First-principles data

orthorhombic AgCsSe3Th (Cmcm) by r2SCAN+rVV10 → energy spacing of the two uppermost valence bands 0.01 eV
trigonal Br6CeHg (P-31m) by r2SCAN+rVV10 → energy spacing of the two uppermost valence bands 0.00 eV
orthorhombic S5Sm2Zr (Pnma) by DFT (r2SCAN) → energy spacing of the two uppermost valence bands 0.18 eV
PbMg3Cl8 (R-3m) by r2SCAN+rVV10 → energy spacing of the two uppermost valence bands 1.04 eV
monoclinic Ga3NO3 (Pm) by DFT (r2SCAN) → energy spacing of the two uppermost valence bands 0.31 eV
orthorhombic BiLiS4Sr2 (Imma) by DFT (r2SCAN) → energy spacing of the two uppermost valence bands 0.03 eV
tetragonal Ga4GeSb2Se (I-42m) by r2SCAN+rVV10 → energy spacing of the two uppermost valence bands 0.00 eV
triclinic C11H19NO4 (P1) by r2SCAN+rVV10 → energy spacing of the two uppermost valence bands 0.56 eV
triclinic Rb2STe2V (P-1) by r2SCAN+rVV10 → energy spacing of the two uppermost valence bands 0.34 eV
TlHgGaF6 (P312) by DFT (r2SCAN) → energy spacing of the two uppermost valence bands 0.94 eV
monoclinic C6H4BO2Br (C2/c) by r2SCAN+rVV10 → energy spacing of the two uppermost valence bands 0.63 eV
Sr3Sc2TeO9 (P-3m1) by DFT (r2SCAN) → energy spacing of the two uppermost valence bands 0.05 eV
C20H19NO4S (P1) by r2SCAN+rVV10 → energy spacing of the two uppermost valence bands 0.74 eV
orthorhombic Lu2PoS2 (Immm) by r2SCAN+rVV10 → energy spacing of the two uppermost valence bands 0.50 eV
tetragonal F5K3Zn (I4/mcm) by DFT (r2SCAN) → energy spacing of the two uppermost valence bands 0.00 eV
monoclinic CCsO3Rb (C2/c) by DFT (r2SCAN) → energy spacing of the two uppermost valence bands 0.00 eV
triclinic C15H16O5 (P-1) by r2SCAN+rVV10 → energy spacing of the two uppermost valence bands 0.00 eV
La6Sb4O12Se3 (Fd-3m) by DFT (r2SCAN) → energy spacing of the two uppermost valence bands 0.95 eV
triclinic C12H12N2O5S (P-1) by r2SCAN+rVV10 → energy spacing of the two uppermost valence bands 0.07 eV
triclinic C17H20O2 (P-1) by r2SCAN+rVV10 → energy spacing of the two uppermost valence bands 0.03 eV
Tl2YNpO6 (Fm-3m) by DFT (r2SCAN) → energy spacing of the two uppermost valence bands 0.64 eV
rhombohedral Br6GeK2Zn (R3) by r2SCAN+rVV10 → energy spacing of the two uppermost valence bands 0.95 eV
rhombohedral In3Na3O8Pb (R-3m) by DFT (r2SCAN) → energy spacing of the two uppermost valence bands 0.00 eV
triclinic PtC6N4H12Cl2 (P-1) by r2SCAN+rVV10 → energy spacing of the two uppermost valence bands 0.04 eV